Within DFT (r2SCAN), Sr2MgAg4Ge3 in P-4m2 is found to have an interband ε2 (0.5 eV) of 75, an interband ε2 (0.75 eV) of 38, an interband ε2 (1 eV) of 23, an interband ε2 (1.25 eV) of 19, an interband ε2 (1.5 eV) of 15 and an interband ε2 (2 eV) of 11.
NbO$_8$TlV$_2$ in Pnma was studied in r2SCAN shifted to the HSE06 gap, where its refractive index at long wavelengths equals 2.18, its electronic permittivity equals 4.75, its refractive index at 589 nm equals 2.28, its birefringence at long wavelengths equals 0.040, its birefringence at 589 nm equals 0.036 and its Abbe number equals 16.
Mn$_2$Si$_2$Th in I4/mmm was studied in DFT (r2SCAN), where its quadrupole coupling size (Mn) equals 15.8 MHz, its highest NQR line (Mn) equals 4.74 MHz, its field gradient Vzz (Si) equals 3.17 ×10²¹ V/m² and its field gradient's asymmetry (Si) equals 0.00.
CaF$_5$Ti in C2/c was studied in r2SCAN+U, where its elastic constant (C11) equals 173 GPa, its elastic constant (C12) equals 18.9 GPa, its elastic constant (C13) equals 56.3 GPa, its elastic constant (C22) equals 151 GPa, its elastic constant (C23) equals 53.1 GPa and its elastic constant (C33) equals 118 GPa.